Formula & System & Functional & Remark & Formation energy at charge 0 [eV] & Formation energy at charge -2 [eV] \\
\hline
interstitial O in amorphous InGaZnO4 of low density (5.24 g/cm³) & at a site where it rests at charge 0 as a peroxide ion, with O bonded to Ga at 1.93 Å, Zn at 2.25 Å, In at 2.48 Å, and O bonded to Zn at 2.11 Å, In at 2.15 Å, Zn at 2.38 Å, Fermi level at the conduction band minimum, against ½O2 & DD-PBE0 & a learned potential made the glass; not checked against measurements, and a related check on crystals missed; one site in one model & 0.71 & -2.65 \\